Computed values

otherwise adsorbate-free Ge(001)-(2×1), reaction Cl* + H* → HCl(g) (recombinative desorption) at the two atoms of one dimer (Ge-Cl and Sn-H), 2.56 nm² cell by r2SCAN+rVV10 => TS distance between the Cl and H atoms that become bonded 1.56 Å, TS bond length of the Sn–H bond that is cleaved 2.04 Å, TS bond length of the Ge–Cl bond that is cleaved 2.49 Å, lower bound on the TS imaginary frequency 656 cm-1
fcc Ir(111)/Si/fcc Ir(111) junction with 12.1 Si atoms per nm², listed from the bottom up, close-packed rows parallel, the two leads twinned by PBEsol + spin-orbit coupling + Landauer transport (remark: the same calculation in r2SCAN missed its lab check on sharp joins of pure metals; an idealized interface) => resistance-area product 1.01 fΩ m², mean electron reflectivity 64.6 %, Landauer–Büttiker conductance per unit area 0.6414 ×10¹⁵ S/m²
β-Si3N4(0001) surface with 6.0 NH2/nm² and 6.0 NH/nm², reaction N-SiH(NMe2)2* + NH2 → N-Si(NMe2)2* + NH3 (hydrogen abstraction by a radical; following N-H* + SiH(NMe2)3 → N-SiH(NMe2)2* + HNMe2; the grafted Si is bonded to one NH of the surface), 1.50 nm² cell by rev-vdW-DF2//r2SCAN+rVV10 (remark: not checked against measurements; no saddle was found) => overall Ea (max. rise from any state to a later state, incl. desorption) 0.27 eV
ZB indium monoarsenide, Ti(In), charge +1 by r2SCAN meta-GGA (remark: the host's gap nearly or wholly closes in this functional) => spring constant along the Ti–As axis for each of the 4 nearest As atoms 6.1 eV/Å²
monoclinic HfO2 (P21/c), Si on Hf's site next to a vacancy of Hf, charge -3, spin 1/2, about C1 symmetry, nucleus: Hf with 7 O at 2.03 to 2.23 Å, 2.11 Å from the atom with the most spin by PBEsol on HSE06 geometries (remark: the isotropic part lacks core polarization) => ¹⁷⁷Hf isotropic hyperfine parameter a_iso -23.6 MHz, ¹⁷⁷Hf dipolar HFC A_dip (A∥ = A_iso + 2A_dip) -0.21 MHz
SiClCH3(ads) → SiCH3(ads) + Cl(ads) on the Mo(110) surface by optB88-vdW//rev-vdW-DF2 (remark: not checked against measurements) => reaction energy with each species adsorbed separately -1.63 eV
two-atom system of uncharged Be and Ru in free space, lowest electronic state found, spin-unrestricted by scalar-relativistic LDA (remark: unlike r2SCAN's) => net number of unpaired spins at a separation of 1.1 Å 0.00
reaction SiCl2N(C(CH3)(NCH3))(CH3)* → SiClN(C(CH3)(NCH3))(CH3)* + Cl* on Sc/Si-terminated ScSi(010) (axes c < a < b) by harmonic transition-state theory on RPBE//rev-vdW-DF2 => log10 kf(200 °C) in s⁻¹ 10.6, log10 kf(300 °C) in s⁻¹ 11.0, log10 kf(400 °C) in s⁻¹ 11.2
c-diindium trioxide, Sn(In), S6-symmetric In site, charge +1, no free-carrier scattering by r2SCAN + T-matrix and Boltzmann transport (remark: this method missed its lab check on dopants that give free carriers; the defect's scattering is probably a little low) => defect density required to reduce the lattice thermal conductivity by 10% at 300 K 9e+20 per cm³
gaseous SiMe2I2⁻, doublet, anion of: diiododimethylsilane by ωB97X-D3(BJ) => vibrational zero-point energy 2.046 eV
alpha-diarsenic tritelluride, Si(As), on the 4i site with 6 Te neighbours at a mean 2.87 Å by r2SCAN+rVV10 with HSE06 band edges (remark: a charge may not be stable; this method missed its lab check on levels) => zero-phonon line for hole capture in charge state -1 0.49 eV, reorganisation energy λ for hole capture by a centre of charge -1 0.10 eV, FWHM at 300 K of the luminescence from hole capture by a centre of charge -1 0.17 eV
SiH(NMe2)3 adsorbed on bare θ-TaN(0001), ending in Ta, coverage 1.12 per nm², reacted: split into SiC6H17N3 (on Ta) and 2 × H (on Ta), 1 Si-H and 1 C-H bonds opened by rev-vdW-DF2 (remark: the same calculation in r2SCAN+rVV10 missed its lab check; the surface is metastable, as it has a lower form; other products may be lower) => reactive chemisorption energy, gas-phase reference (negative = exothermic) -6.11 eV
LaIrGe3 (I4mm), r2SCAN structure by PBEsol + Boltzmann transport with a constant mean free path (remark: the same calculation in r2SCAN missed its lab check) => single-band carrier concentration at 295 K from the absolute value of the mean RH 3.37 ×10²² cm⁻³, Hall mobility per nanometre of carrier mean free path (T = 295 K) 0.852 cm²/Vs
substitutional N on an O site with added H near the amorphous HfO2/amorphous InGaZn4O7 interface, 2.7 Å into the amorphous InGaZn4O7 from interface 1 by HSE06 hybrid DFT (remark: one site in one model; the passivant doesn't stay bonded at the defect; this method missed its lab check) => isotropic 14N hyperfine parameter at the most spin-polarized atom in charge state +1 25.9 MHz
α-Ge, Er on a lattice site, using elemental reference phases for the atomic chemical potentials by HSE06 hybrid DFT (remark: an unsure finite-size correction; the guest's 4f shell is frozen; not checked against measurements) => formation energy with the Fermi level at midgap 1.40 eV, equilibrium charge state for a mid-gap Fermi level -1 e, formation energy (charge -1, Fermi level at VBM) 1.78 eV
titanium disilicide (TiSi2) (Fddd), unsupported (001) film with a thickness of 1.49 nm, made, with a the shortest axis and c the longest, 7 atomic layers by PBEsol on rescaled r2SCAN geometries (remark: not checked against measurements) => excess energy with respect to bulk at 0 K 0.247 eV/atom, effective surface energy γ_eff at 0 K (excess energy per nominal area) 2.13 J/m2
uncovered (0001) face of ruthenium, Si atom (bonded to 3 H and N) of intact adsorbed SiH3(NiPr2), coverage 0.99 per nm² by RPBE ΔSCF on r2SCAN+rVV10 geometries (remark: not checked against measurements; at best metastable, as a reacted form is lower; the hole is probably overscreened in this small cell; a charge-transfer final state, so the main line may lie higher) => vacuum-referenced Si 2p3/2 BE shift (adsorbate-free substrate's work function added) from the gas-phase SiH3(NiPr2) value for Si with bonds to 3 H and N -0.44 eV
aluminium nitride (AlN) (P6_3mc), ordered alloy formed by replacing 1 out of every 6 Al atoms with Sc, wurtzite structure, neutral Al5ScN6 cell of symmetry P31m, in shear on (10-10) along [-12-10], other stresses relaxed by DFT (PBEsol) (remark: not checked against measurements; earlier instabilities weren't tested) => ideal shear strength (ISS) taken as the first peak in true stress 12.3 GPa, critical engineering shear strain at the stress peak 21 %, solute-induced relative change in the ideal shear strength (ISS) of the host -26.8 %
amorphous multicomponent oxide with In, Ga and Zn cations in a mole ratio of 4:2:3, In atom (neighbours O at 2.02, 2.06, 2.14, 2.15 and 2.25 Å; nearest metal In at 3.26 Å; 4.81 Å from the defect) at an O vacancy holding one H (charge 0; as H on metal; the missing O was bonded to 1 In, 1 Ga and 2 Zn; nearest metals In at 1.7 Å, In at 2.2 Å, In at 2.3 Å, Zn at 2.9 Å and Ga at 3.4 Å) by r2SCAN meta-GGA (remark: not checked against measurements; a learned potential made the glass; this method's Ga and In couplings were 30 to 70% too small in two measured radicals; the isotropic part lacks core polarization; this form is never the stable one in HSE06) => ¹¹⁵In hyperfine tensor average (Axx + Ayy + Azz)/3 81.2 MHz, ¹¹⁵In HFCC (smallest-magnitude principal component) 78.9 MHz, middle eigenvalue of the In-115 hyperfine matrix (ordered by magnitude) 79.2 MHz, ¹¹⁵In HFCC (largest-magnitude principal component) 85.6 MHz
amorphous HfO2 between TaN(001) electrodes with 4.8 more O per nm², N atom (bonded to 6 Ta at 2.17 to 2.30 Å; 3.1 Å from the defect's centre; 2.2 Å into the electrode from the electrode's outer plane) at an N vacancy (4.4 Å into the electrode from the electrode's outer plane) in a stack by PBEsol ΔSCF on r2SCAN geometries (remark: atoms' shifts narrowly missed their lab check; one small model of the interface; the stack has a lower, rebuilt form) => N 1s core-level shift relative to the same atom in the defect-free structure -0.16 eV, initial-state contribution to the N 1s core-level shift relative to the same atom without the defect -0.14 eV, screening part of the defect-induced N 1s core-level shift (same atom, with vs. without the defect) -0.02 eV
electron-induced dipolar dissociation (DD) of an isolated RhF molecule into Rh⁺ and F⁻ by B2GP-PLYP-D3(BJ)//ωB97X-D3(BJ) (remark: not checked against measurements; an atom's spin-orbit lowering may be too small) => thermodynamic threshold energy at 0 K 7.95 eV
amorphous InGaZnO4 with 6.9 OH per nm², reaction O-H* + BCl3 → O-BCl2* + HCl (first ligand exchange), 1.16 nm² cell by rev-vdW-DF2//r2SCAN+rVV10 (remark: r2SCAN+rVV10 missed its lab check on barriers; a higher saddle may lie on the way; one patch of a glass that a learned potential made; other bonds change too; the products lie above the transition state; the saddle covers only part of the step) => activation energy from the adsorbed state 0.80 eV, ΔE‡ relative to separated reactants -1.30 eV, overall Ea (max. rise from any state to a later state, incl. desorption) 1.19 eV
hydrogenated amorphous silicon nitride (a-SiN:H, 20 at.% H, Si44N62H26 supercell), reaction Si-N + HF → Si-F + H-N of one molecule with one Si-N bond, at one 1.86 Å bond picked for a low product, with the attacked Si bonded to 4 N, and the leaving N to 3 Si at angles of 120° and 128° to the bond by PBE0-D3(BJ) on r2SCAN+rVV10 geometries (remark: the same calculation in r2SCAN+rVV10 missed its lab check on reaction energies; the glass is a bond-switching model) => ΔE_rxn (vs. free molecule + empty glass, negative = favourable) -1.96 eV
D022 NbPd3, (110) top surface, current along [1-11], single crystal with fully diffuse surfaces by r2SCAN + a Boltzmann size-effect model (remark: not checked against measurements; its bulk resistivity comes from a calculation that missed its lab check) => film resistivity ρ at t = 5 nm, T = 295 K 38.5 μΩ·cm, film resistivity ρ at t = 10 nm, T = 295 K 28.0 μΩ·cm, film resistivity ρ at t = 20 nm, T = 295 K 22.3 μΩ·cm